AlWB MAB phase by r²SCAN => unscreened Drude plasma frequency ħω_p 3.51 eV, minimum unscreened ħω_p over polarizations 2.19 eV, percentage of solar radiation absorbed by an opaque slab 52 %, visible light transmittance of a 10 nm film 32 %, mean imaginary dielectric constant ε₂ due to interband transitions at wavelengths of 800 to 2500 nm 23
Zn4KAs2P (No. 123) by r²SCAN => cell volume per atom 21.0 Å³/atom
BiTi4N (No. 63) by r²SCAN => mean atoms-in-molecules (AIM) basin volume for Ti 13.8 Å3, mean atoms-in-molecules (AIM) basin volume for Bi 33.4 Å3, mean atoms-in-molecules (AIM) basin volume for N 11.3 Å3
KYTe2O6 (No. 62) by r²SCAN+SOC => VB spin splitting 0.00 meV, spin-splitting parameter α of the valence band 0.00 eV Å, conduction band spin-splitting energy 0.00 meV, CB spin-splitting coefficient α 0.00 eV Å
SrLa3Fe (Pm-3m) by r²SCAN => calculated bandgap 0.00 eV
Al4Au3TiY2 (No. 115) by r²SCAN => (ρλ)_max (worst transport axis) 72.0 ×10⁻¹⁶ Ω m²
Ti4SbN2S (No. 187) by r²SCAN => N(EF) with SOC 0.47 per eV per atom
AgEuRaS3 (No. 12) by r²SCAN+rVV10 => Ag atomic magnetic moment μ(Ag) -0.10 Bohr magnetons, Eu atomic magnetic moment μ(Eu) 6.41 Bohr magnetons
C16H12BrFO2S (No. 2) by r²SCAN+rVV10 => shortest C–H distance 1.08 angstrom, shortest C–F distance 1.35 angstrom, shortest C–C distance 1.36 angstrom, shortest C–O distance 1.37 angstrom, shortest O–S distance 1.50 angstrom, shortest C–Br distance 1.91 angstrom
Ca2BaSi2 (No. 11) by HSE06 => calculated bandgap 0.00 eV
NbBaK5As4 (No. 9) by r²SCAN+rVV10 => occupation n_3p per K atom 6.0, centroid of the occupied K 3p PDOS (E_VBM = 0) -14.37 eV, occupation n_5p per Ba atom 6.0, centroid of the occupied Ba 5p PDOS (E_VBM = 0) -13.16 eV, occupation n_4d per Nb atom 4.1, occupation n_4s per As atom 1.7
TaCrGa (Imma) by r²SCAN => formation energy from the elements -0.16 eV atom⁻¹